Simulation summary

| crystal | functional | height of Br above the clean surface's top atoms [Å] | displacement of Br from the lattice site [Å] | distance from Br to the nearest Co [Å] | Bader charge of Br [e] | largest displacement of a host atom [Å] |
|---|---|---|---|---|---|---|
| one Br atom filling a single Al vacancy 2.1 Å beneath the Al/Co-terminated (110) facet of CoAl | rev-vdW-DF2 | -1.82 | 0.30 | 2.25 | -0.41 | 0.26 |